Calculated properties

Task: estimate the HSE06 result for substitutional C on the Al site in alpha-aluminium trifluoride.
Answer: minimum C–F interatomic distance in charge state -5 1.60 Å and Δr(C) from the lattice site, q = -5 1.85 Å